gaseous CdCl, name: cadmium monochloride / ωB97X-D3(BJ) / Hirshfeld charge on Cd 0.38 e / Hirshfeld charge on Cl -0.38 e / Hirshfeld spin population on the Cd atom 0.84 / Hirshfeld spin population on the Cl atom 0.16
gaseous CdH⁻, singlet, anion of: cadmium monohydride / ωB97X-D3(BJ) / Hirshfeld charge on Cd -0.60 e / Hirshfeld charge on H -0.40 e
gaseous CdO⁻, doublet, anion of: cadmium monoxide / ωB97X-D3(BJ) / Hirshfeld charge on Cd -0.30 e / Hirshfeld charge on O -0.70 e / Hirshfeld spin population on the Cd atom 0.36 / Hirshfeld spin population on the O atom 0.64